Calculated properties

* ZrPtNi2Si4 (Pm), applied [010]–[001] shear of +1.5%: MACE-MPA-0 (machine-learned potential) strain energy per atom 0.453 meV/atom, shearing stress (τ) 0.650 GPa
* PbCdS2O6 (Pm), +1.5% biaxial strain in the (001) plane: GGA-PBEsol directional harmonic mean hole mass ⟨1/mh*⟩⁻¹ 1.504 m_0, strain energy per atom 1.225 meV/atom, average in-plane normal stress (+ tensile, − compressive) 1.185 GPa